First-principles data

rVV10 predicts that ordered Mg$_{0.75}$Zn$_{0.25}$O (space group No. 129) has a calculated smallest direct gap of 3.548 eV.
r2SCAN+rVV10 predicts that RbTlAu2I4 (space group I222) has a calculated smallest direct gap of 2.851 eV.
r2SCAN+D3(BJ) gives Rb$_{3}$O$_{4}$F (space group No. 139) (remark: doubtful: it includes the strain energy of another functional's geometry) a formation energy of -1.3 eV/atom.
DFT (r2SCAN) predicts that Ni$_{3}$Pt$_{3}$Co (space group No. 8) has a volume of 13 Å³/atom.